Simulation summary

* BaBiAsO<sub>6</sub> (P312): r²SCAN vibrational free energy at 50 K 65 meV/atom, vibrational free energy at 100 K 63 meV/atom, vibrational free energy at 200 K 52 meV/atom, vibrational free energy at 298 K 33 meV/atom, vibrational free energy at 600 K -59 meV/atom, vibrational free energy at 1000 K -237 meV/atom
* BaCuScTe<sub>2</sub>Se (Cmcm): r2SCAN+rVV10 vibrational free energy at 50 K 21 meV/atom, vibrational free energy at 100 K 15 meV/atom, vibrational free energy at 200 K -11 meV/atom, vibrational free energy at 298 K -49 meV/atom, vibrational free energy at 600 K -208 meV/atom, vibrational free energy at 1000 K -480 meV/atom